Calculated properties

At the HSE12 level, Bi<sub>2</sub>OS<sub>2</sub> (P4/nmm, No. 129) shows a median energy of the optical transitions of 4.010 eV.

At the EV93 level, Si substituting for P in In3PSb2 (P-3m1) (1 in 4) shows a density of states within about 0.4 eV of the Fermi level of 0.493 states/eV per atom.

According to vdW-DF-C09, a Ta dopant on a vanadium site in Ag<sub>2</sub>VPO<sub>6</sub> (C2/m, No. 12) (1 in 4) has a theoretical widest gap near the Fermi level of 1.423 eV and a theoretical gap between filled and empty levels of 1.423 eV.

At the HSE06 level, a (010)-oriented surface of ScSbTe (Pnma, No. 62) (8.1 Å film) (remark: doubtful) shows a theoretical smallest direct gap of 0.264 eV.

According to r²SCAN, the (10-10) surface of ZrAu2Al (P63/mmc) (7.6 Å film) has a density of states within about 0.2 eV of the Fermi level of 0.649 states/eV per atom.

At the r²SCAN+D3(BJ) level, Al<sub>4</sub>GaN<sub>3</sub>As<sub>2</sub> (P1, No. 1) (remark: doubtful: it includes the strain energy of another functional's geometry) shows an energy of mixing from Ga5N3As2 and Al5N3As2 in the C2 structure of 15.72 meV/atom.

According to r²SCAN, a (001)-oriented surface of CaCO<sub>3</sub> (calcium carbonate) (P-1, No. 2) (12.5 Å film) has a theoretical band gap of 5.29 eV.

At the LDA level, the (11-20) surface of Ti4AlSiN2 (P-6m2) (5.9 Å film) shows a density of states within about 0.2 eV of the Fermi level of 0.608 states/eV per atom.

According to HSE06, a Pb dopant on a Si site in barium platinum silicide Ba<sub>2</sub>Pt<sub>5</sub>Si (I4mm, No. 107) (1 in 4) (remark: doubtful: it includes the strain energy of another functional's geometry) has a substitution energy of 2.02 eV.

According to r²SCAN+D3(BJ)+SOC, a Nb dopant on a Se site (site 1 of 3) in HfSe<sub>3</sub> (hafnium triselenide) (P2<sub>1</sub>/m, No. 11) (1 in 24) (remark: doubtful: it includes the strain energy of another functional's geometry) has a substitution energy of -0.16 eV.

At the GGA-PBEsol level, the yttrium carbide Y<sub>3</sub>C (Immm, No. 71) shows a density of states within about 0.2 eV of the Fermi level of 1.314 states/eV per atom and a mean Fermi velocity of 2.135 10⁵ m/s.

According to GGA-PBEsol, a Sn dopant on a Bi site (site 3 of 3) in BiTeO<sub>4</sub> (C2, No. 5) (1 in 4) has a lattice constant a of 12.62 Å, a lattice constant b of 5.609 Å, a lattice constant c of 10.58 Å, a mean distance from the doped site to its 5 nearest neighbours of 2.090 Å and a change in volume per atom of 0.948 %.

According to GGA-PBEsol, a (100)-oriented surface of Fe<sub>3</sub>Ir<sub>8</sub> intermetallic (C2/m, No. 12) (12.2 Å film) has a theoretical band gap of 0.00 eV.

According to r²SCAN+SOC, a neutral Sn-on-Ga antisite (4-fold site) in La2Cu4Ga3Sn (P-4m2) (30-atom cell) has a density of states within about 0.4 eV of the Fermi level of 0.496 states/eV per atom.

According to MS0, TaNi<sub>5</sub> intermetallic (P-1, No. 2) has a density of states within about 0.4 eV of the Fermi level of 0.911 states/eV per atom.

According to r²SCAN, Ca<sub>3</sub>V<sub>2</sub>O<sub>8</sub> (calcium orthovanadate) (C2/m, No. 12) has a volume of 13.0 Å³/atom.

At the r²SCAN level, a neutral Pd monovacancy in Ba<sub>4</sub>Pd<sub>3</sub> intermetallic (I-43d, No. 220) (28-atom cell, Ba-rich) shows a defect formation energy of -0.16 eV.

According to GFN1-xTB (tight binding), a H dopant on an O site (site 2 of 3) in Ti<sub>8</sub>CO<sub>4</sub> (P-4m2, No. 115) (1 in 8) has a density of states within about 0.4 eV of the Fermi level of 2.274 states/eV per atom.

According to r²SCAN+rVV10, Ir substituting for Co in Co2ZrSi2 (I4/mmm) (25% Ir) has a density of states within about 0.4 eV of the Fermi level of 0.463 states/eV per atom.

According to GGA-PBEsol, a Ta dopant on a Cr site in chromium gold selenide CrAuSe<sub>4</sub> (P2/m, No. 10) (1 in 4) (remark: doubtful: the moment doesn't fit the electron count, so bands are partly filled on this k-mesh) has a density of states within about 0.4 eV of the Fermi level of 0.342 states/eV per atom, a spin polarisation near the Fermi level of -0.60 %, a net spin moment of the cell of 2.796 μB and a largest spin moment on one atom of 2.643 μB.

According to HSE06, a (010)-oriented surface of scandium bismuth selenide Sc<sub>6</sub>BiSe<sub>3</sub> (P2<sub>1</sub>/m, No. 11) (3.8 Å film) (remark: doubtful: it includes the strain energy of another functional's geometry) has a surface energy of 0.90 J/m2.

According to BEEF-vdW, a two-dimensional crystal of copper vanadium fluoride CuV<sub>2</sub>F<sub>12</sub> (P-1, No. 2) (1 layer) (remark: doubtful: it includes the strain energy of another functional's geometry) has an energy of formation of -2.50 eV/atom.

According to r²SCAN, a neutral Pt vacancy in IrPt3Sb8 (R-3) (24-atom cell) has a mean outward shift of the defect site's first shell of neighbours of -0.026 Å and a largest shift of a host atom of 0.123 Å.

According to vdW-DF2, a neutral O monovacancy (site 4 of 4) in Mn<sub>2</sub>CuAs<sub>2</sub>O<sub>8</sub> (P-1, No. 2) (26-atom cell) (remark: doubtful: the moment doesn't fit the electron count, so bands are partly filled on this k-mesh) has a net spin moment of the cell of 20.62 μB and a largest spin moment on one atom of 4.381 μB.

At the HISS level, a neutral P-on-S antisite in a sheet of YZnPS (32-atom cell) (remark: doubtful: differences from other cells or methods may come from unequal k-meshes, smearings or other settings) shows a largest spin moment on one atom of 0.554 μB.

At the r²SCAN level, a (001)-oriented surface of ZrB<sub>12</sub> (zirconium dodecaboride) (Fm-3m, No. 225) (7.4 Å film) shows a mean distance to the nearest neighbour of 1.747 Å, a distance between the film's outermost nuclei of 6.088 Å and a shortest distance between two atoms of 1.648 Å.

At the B1WC level, Heusler TiFe2Sn (Fm-3m) shows an onset of strong absorption (10 per μm) of 1.740 eV, a reflectance at 589 nm of 50.39 %, a refractive index at 589 nm of 5.703, an extinction coefficient at 589 nm of 1.027, a refractive index at 193 nm of 1.640 and an extinction coefficient at 193 nm of 2.444.

At the PET-OMat-S (machine-learned potential) level, a (001)-oriented surface of LaNi<sub>4</sub>In<sub>6</sub> intermetallic (I-42m, No. 121) (14.2 Å film) shows a surface energy of 1.05 J/m2.

According to GGA-PBEsol, TiMo<sub>8</sub> intermetallic (C2/m, No. 12) (remark: without LO-TO splitting) has a top optical phonon of 291 cm-1.

At the TPSS level, the (11-20) surface of Al2BP2As (P3m1) (5.5 Å film) (remark: doubtful: it includes the strain energy of another functional's geometry) shows a surface energy of 0.87 J/m2.

According to r²SCAN, LaPd<sub>4</sub>ZnAl<sub>2</sub> intermetallic (R-3m, No. 166) has a density of states within about 0.4 eV of the Fermi level of 0.429 states/eV per atom.

According to GGA-PBEsol, Re substituting for Ge in A15 Mo3Ge (Pm-3n) (1 in 8) has a density of states within about 0.4 eV of the Fermi level of 0.606 states/eV per atom.